## Si-N cleavage reaction in silicon nitride wet etching by aqueous H2PO4⁻ (model cluster Si(NHSiH3)2F-NHSiH3), plus 3 explicit H2O, etchant conc. 1 M, proceeding associatively
ωB97M-V/C-PCM//B3LYP-D4 results
remark: this method missed its lab check; the change with temperature is unreliable; ωB97M-V's Si-N barriers are far below those from measured etch rates
base-10 logarithm of the per-bond Eyring rate in s⁻¹ at 80 °C and an etchant concentration of 1 mol L⁻¹: 5.7
base-10 logarithm of the per-bond Eyring rate in s⁻¹ at 160 °C and an etchant concentration of 1 mol L⁻¹: 5.1